NiSi (space group Pnma), Ge-C pair (Ge on Si's site and C off-centre on a vacant Ni site), MnP type structure, 96-site supercell, 4.18 Å apart, on lattice sites 3.48 Å apart, sharing no host neighbours, C beside 4 Si and 1 Ni
functional: r2SCAN
remark: not checked against measurements; may include binding to the vacancy beside C
binding energy (positive for attraction): -0.022 eV

bare Al(111), ordered monolayer of the carboxylic acid C13H10O2 (R-COOH → RCOO* + ½ H2, R = biphenyl-4-yl), 4.15 molecules per nm², 2 per cell
functional: rev-vdW-DF2
remark: not checked against measurements; a thicker slab binds a little more weakly
grafting energy per molecule from the vapour onto the ungrafted surface (favourable when negative): -2.45 eV
area-normalised energy of reaction between the uncoated substrate and the vapour (negative when exothermic): -10.2 eV/nm²

HCl attack on a Cd(OH)(H2O)2-TeH cluster representing CdTe with Cd–Te bond rupture in aqueous medium, 1 M pre-complexed etchant, +3 explicit H2O, new metal-ligand bond forms first
functional: ωB97M-V/C-PCM//B3LYP-D4
remark: this method missed its lab check; the change with temperature is unreliable; the metal has fewer neighbors than in many solids, so may react far more easily than its film; the metal may hold too few waters; ωB97M-V's barriers on metals are below measured ones
log₁₀(k_TST/s⁻¹) per bond (80 °C, [preassociated etchant] = 1 M): 3.7

gas-phase dissociative electron attachment e⁻ + Pt(CO)2(NCMe) → Pt(CO)(NCMe)⁻ (rearranged) + CO, NCMe: acetonitrile
functional: r²SCAN-D4//ωB97X-D3(BJ)
remark: not checked against measurements
Eth (thermochemical, 0 K): 0.21 eV

first intermediate in the aqueous cleavage of the Sn-O bond of SnF3-OSi(OH)3 (a cluster model of a silicate of Sn) by H2O2 (keeping its O-O bond), 3 further explicit waters, etchant at 1 mol/L, a path on which the metal first binds the new group; at this point: with the bond whole and a new group other than water on the metal
functional: B3LYP-D4/C-PCM
distance between the central Sn and the leaving O: 1.995 Å

lone Ru adatom on 3% biaxially compressed Rh(111)
functional: transition-state theory on r²SCAN+rVV10 with PBEsol's prefactor
remark: not checked against measurements; the slab's magnetism may be an artefact; only a scale, as the barrier is under 3 kT
surface-diffusion hop rate per path, lowest-barrier direction, 250 °C: 1.4e+11 s⁻¹
surface-diffusion hop rate per path, lowest-barrier direction, 400 °C: 2.6e+11 s⁻¹

a-In–Ga–Zn–O with cation ratio In:Ga:Zn = 3:2:1, O atom (bonded to 1 In and 2 Ga; 3.02 Å from the defect) at an O vacancy (charge 0; the missing O was bonded to 1 In and 2 Ga; nearest metals In at 1.7 Å, Ga at 1.8 Å, Ga at 2.6 Å, Ga at 3.1 Å and In at 3.8 Å)
functional: r2SCAN
remark: such values missed their lab check; a learned potential made the glass
¹⁷O quadrupolar coupling constant C_Q: 5.75 MHz
asymmetry parameter of the nuclear quadrupole interaction: 0.15

Au_Ir in a-Ir45Ta55, averaged over the different sites
functional: PBEsol on r²SCAN geometries
remark: the same calculation in r2SCAN missed its lab check; a learned potential made the glass; only 2 sites gave a value; sites were chosen for an easy hop of the host's atom
vacancy-hop activation energy relative to Ir self-diffusion (migration barrier difference minus binding energy): -0.39 eV

ordered Ga0.875Al0.125As (space group F-43m), molybdenum interstitial, chemically ordered alloy
functional: DD-RSH-CAM
remark: a lower state may be missing; unreliable, as a larger cell changes the relaxation energy greatly; this method missed its lab check on levels
relaxation energy E_rel (hole capture, initial charge 0): 0.16 eV
average vibrational quantum for hole capture by a center of charge 0: 24 meV

SiO2 on GaN(1-100), Si atom (bonded to 1 H at 1.44 Å and 3 O at 1.58 to 1.63 Å; bonded to the added H; 1.9 Å into the amorphous SiO2 from the interface) at an N vacancy with added 2 H (charge +1; 0.3 Å into the amorphous SiO2 from the interface) in a stack
functional: r²SCAN ΔSCF on HSE06 geometries
remark: atoms' shifts narrowly missed their lab check; one small model of the interface; atoms move off their sites; a lower structure may be missing; the frozen core made Si's shifts 12% too large in test molecules
Si 2p XPS peak shift toward higher binding energy from the average position inside the amorphous SiO2 before the defect is introduced: -0.24 eV

polar o-phase (Pca21) ZrO2 (101) film with 6 layers of metal ions and vacuum on both sides, P ∥ c, F⁻(ads) on the P+ face and substitutional F_O on the P− face, 1 of each per 37 Å² cell
functional: r²SCAN on r²SCAN+rVV10 geometries
remark: not checked against measurements; the bare film is only metastable
total-energy change from the pristine slab per charge pair introduced at the surfaces, with HF as reactant and H2O as product (negative = exothermic): -3.804 eV

otherwise clean A-face InP(111) in the 2×2 reconstruction, reaction C2H5* + H* → C2H6(g) (recombinative desorption) at two bonded surface atoms (In-C2H5 and P-H), 1.80 nm² supercell
functional: r²SCAN+rVV10
remark: not checked against measurements
reaction energy to the separated products: -0.28 eV
energy change of reaction up to the adsorbed products: -0.53 eV
E_des of the gaseous product: 0.25 eV

CH2 adsorbed on Si-terminated tetragonal MoSi2(112) precovered with 6.5 CH3 per nm², supercell area of 1.24 nm²
functional: RPBE//rev-vdW-DF2
remark: the same calculation in rev-vdW-DF2 missed its lab check on clean surfaces; the surface itself rearranges; the layer has a lower arrangement that the search missed; may include a further rebuilding of the surface
formation energy (reference species: CH4(g), H2(g)): 1.56 eV
ΔΔE_ads vs. clean surface (positive = weaker binding): 0.59 eV

fluorinated monoclinic HfO2(-111) surface (18.3 F/nm²), N atom (bonded to H, N and C) of intact adsorbed benzotriazole, surface concentration Γ = 0.76 nm⁻²
functional: PBEsol ΔSCF on r²SCAN+rVV10 geometries
remark: not checked against measurements; the surface is metastable, as it has a lower form; a bond of the surface opens
core-level N 1s binding-energy shift (relative to N bonded to H, C and N in gaseous benzotriazole): 1.45 eV

Ga dangling bond back-bonded to three N atoms near the HfO2/GaN(0001) interface, 0.7 Å into the GaN from interface 1, the Ga face, (0001), of GaN against HfO2, total charge 0, reaction: Ga-H + H′2 → Ga-H′ + HH′
functional: RPBE
remark: one path at one site in one model; not checked against measurements
E(initial) w.r.t. isolated passivated site (q = 0) + gas-phase H2: 0.89 eV
transition-state energy ETS referenced to the isolated neutral passivated dangling bond and H2(g): 2.39 eV
final-state energy relative to the isolated neutral passivated site and gas-phase H2: 0.89 eV

adsorbed AlH(N(CH3)2)2 on Ni2Al3(10-11) with Al termination
functional: detailed balance with unit sticking on rev-vdW-DF2
remark: this method missed its lab check on binding energies
log10 of the rate constant for desorption in s⁻¹ at 200 °C: -13.7
log10 of the rate constant for desorption in s⁻¹ at 300 °C: -7.9
log10 of the rate constant for desorption in s⁻¹ at 400 °C: -3.8